Simulation summary

AlZr3N2 (P63/mmc), temperature: 1300, phases: crystal by r²SCAN => AIMD crystal volume at 1300 K 15.45 Å3/atom
YTa2N4 (Cmcm), temperature: 1300, phases: crystal by r²SCAN => AIMD crystal volume at 1300 K 12.08 Å3/atom